Computed values

With hybrid DFT (HSE06), we obtain for NaSe [R3m] a calculated band gap of 1.38 eV. With mTASK, we obtain for L21 TiCo2Ge (biaxial ε∥ = -1%, (110) plane) a density of states within about 0.2 eV of the Fermi level of 0.179 states/eV per atom, a mean Fermi velocity of 4.753 10⁵ m/s, a spin polarisation near the Fermi level of 99.58 % and a largest spin moment on one atom of 1.287 μB.